Simulation summary

Ni2As3 (#167) by r2SCAN → absorption cross section per unit volume of a small sphere in water from 400 to 700 nm 11 μm²/μm³, absorption cross section per unit volume of a small sphere in water from 700 to 1350 nm 3.7 μm²/μm³
Cu2Si (#65) by r2SCAN → absorption cross section per unit volume of a small sphere in water from 400 to 700 nm 16 μm²/μm³, absorption cross section per unit volume of a small sphere in water from 700 to 1350 nm 3.0 μm²/μm³